When Al₂As₅GaIn₂ (Imm2) is calculated with PBEsol, the polycrystalline longitudinal elastic wave velocity vl is 4.745 km s⁻¹, the S-wave velocity of the polycrystalline material is 2.638 km s⁻¹ and the elastic Debye temperature θD is 300.0 K. We ran PBEsol on Cd₂MgTe₄Zn (Cm) and found that its polycrystalline longitudinal elastic wave velocity vl is 3.385 km s⁻¹, its S-wave velocity of the polycrystalline material is 1.645 km s⁻¹ and its elastic Debye temperature θD is 172.7 K. We ran PBEsol on HfO₄Zn₂ (Pbam) and found that its polycrystalline longitudinal elastic wave velocity vl is 5.734 km s⁻¹, its S-wave velocity of the polycrystalline material is 2.799 km s⁻¹ and its elastic Debye temperature θD is 413.3 K. We ran PBEsol on MnNb₅Ni₂Ta₄ (C2/m) and found that its polycrystalline longitudinal elastic wave velocity vl is 5.023 km s⁻¹, its S-wave velocity of the polycrystalline material is 2.412 km s⁻¹ and its elastic Debye temperature θD is 320.0 K. When CGe₃Si₅Sn (Cm) is calculated with PET-OMAD-S (machine-learned potential), the polycrystalline longitudinal elastic wave velocity vl is 5.988 km s⁻¹, the S-wave velocity of the polycrystalline material is 3.380 km s⁻¹ and the elastic Debye temperature θD is 414.9 K. We ran r²SCAN on Cr₃Rh₅ (Amm2) (remark: doubtful) and found that its polycrystalline longitudinal elastic wave velocity vl is 5.394 km s⁻¹, its S-wave velocity of the polycrystalline material is 2.877 km s⁻¹ and its elastic Debye temperature θD is 399.9 K. We ran PET-OMAD-S (machine-learned potential) on VRu2Zn (Immm) and found that its polycrystalline longitudinal elastic wave velocity vl is 5.953 km s⁻¹, its S-wave velocity of the polycrystalline material is 3.034 km s⁻¹ and its elastic Debye temperature θD is 430.1 K. We ran optB88-vdW on Al₂AsSb (Pmc2₁) and found that its polycrystalline longitudinal elastic wave velocity vl is 5.092 km s⁻¹, its S-wave velocity of the polycrystalline material is 2.896 km s⁻¹ and its elastic Debye temperature θD is 318.9 K. When Li₂MgS₂Se₂Si (C2) is calculated with PBEsol, the polycrystalline longitudinal elastic wave velocity vl is 4.767 km s⁻¹, the S-wave velocity of the polycrystalline material is 2.423 km s⁻¹ and the elastic Debye temperature θD is 291.5 K. We ran PBEsol on La4SeS3 (Pm-3m) and found that its polycrystalline longitudinal elastic wave velocity vl is 4.870 km s⁻¹, its S-wave velocity of the polycrystalline material is 2.646 km s⁻¹ and its elastic Debye temperature θD is 299.9 K. We ran PBEsol on Al₂As₄B₄PSb (Cm) and found that its polycrystalline longitudinal elastic wave velocity vl is 6.586 km s⁻¹, its S-wave velocity of the polycrystalline material is 3.939 km s⁻¹ and its elastic Debye temperature θD is 508.1 K. When BeHg₃Te₄ (P4̄3m) is calculated with SevenNet-0 (machine-learned potential), the polycrystalline longitudinal elastic wave velocity vl is 2.635 km s⁻¹, the S-wave velocity of the polycrystalline material is 1.186 km s⁻¹ and the elastic Debye temperature θD is 124.7 K. We ran SevenNet-0 (machine-learned potential) on Cl₆NaRb₂Y (Fm3̄m) and found that its polycrystalline longitudinal elastic wave velocity vl is 3.390 km s⁻¹, its S-wave velocity of the polycrystalline material is 1.816 km s⁻¹ and its elastic Debye temperature θD is 191.2 K. When Ti6V6Mn2Cu (Fmmm) is calculated with PBEsol, the polycrystalline longitudinal elastic wave velocity vl is 6.077 km s⁻¹, the S-wave velocity of the polycrystalline material is 2.821 km s⁻¹ and the elastic Debye temperature θD is 395.5 K. We ran PET-OMat-S (machine-learned potential) on Sn9Ge3Si8 (C2) and found that its polycrystalline longitudinal elastic wave velocity vl is 4.600 km s⁻¹, its S-wave velocity of the polycrystalline material is 2.707 km s⁻¹ and its elastic Debye temperature θD is 295.5 K. We ran PBEsol on Ga₃GeTa₄V₄ (P2/m) and found that its polycrystalline longitudinal elastic wave velocity vl is 5.505 km s⁻¹, its S-wave velocity of the polycrystalline material is 3.095 km s⁻¹ and its elastic Debye temperature θD is 417.4 K. When PdSSn (P2₁3) is calculated with PBEsol, the polycrystalline longitudinal elastic wave velocity vl is 4.859 km s⁻¹, the S-wave velocity of the polycrystalline material is 2.550 km s⁻¹ and the elastic Debye temperature θD is 318.2 K. When TaVMo (Imma) is calculated with PBEsol, the polycrystalline longitudinal elastic wave velocity vl is 5.490 km s⁻¹, the S-wave velocity of the polycrystalline material is 2.733 km s⁻¹ and the elastic Debye temperature θD is 365.3 K. When Mo4AsP3 (Pm) is calculated with PBEsol, the polycrystalline longitudinal elastic wave velocity vl is 6.845 km s⁻¹, the S-wave velocity of the polycrystalline material is 3.846 km s⁻¹ and the elastic Debye temperature θD is 521.5 K. When Nb4W2Si3Ge (Amm2) is calculated with PBEsol, the polycrystalline longitudinal elastic wave velocity vl is 6.315 km s⁻¹, the S-wave velocity of the polycrystalline material is 3.577 km s⁻¹ and the elastic Debye temperature θD is 477.3 K. When MgLaZnIn (F-43m) is calculated with MACE-MPA-0 (machine-learned potential), the polycrystalline longitudinal elastic wave velocity vl is 3.503 km s⁻¹, the S-wave velocity of the polycrystalline material is 1.836 km s⁻¹ and the elastic Debye temperature θD is 210.9 K. We ran PBEsol0 on zinc-blende cadmium sulphide and found that its polycrystalline longitudinal elastic wave velocity vl is 4.340 km s⁻¹, its S-wave velocity of the polycrystalline material is 1.970 km s⁻¹ and its elastic Debye temperature θD is 227.2 K. In the lab, CdS (P63mc) shows a transverse speed of sound of 1.8 km/s (300 K). In the lab, CdS (hexagonal, P63mc) shows a Debye temperature of 215 K. In the lab, CdS (hexagonal, point group 6mm, P63mc) shows a longitudinal speed of sound of 4500 m/s (single crystal, extensional mode). We ran HSE06 on Zr6AlGaP (P-6) and found that its polycrystalline longitudinal elastic wave velocity vl is 5.952 km s⁻¹, its S-wave velocity of the polycrystalline material is 3.384 km s⁻¹ and its elastic Debye temperature θD is 411.9 K. When Al₃As₅B₂ (Imm2) is calculated with PBEsol, the polycrystalline longitudinal elastic wave velocity vl is 6.250 km s⁻¹, the S-wave velocity of the polycrystalline material is 3.646 km s⁻¹ and the elastic Debye temperature θD is 453.0 K.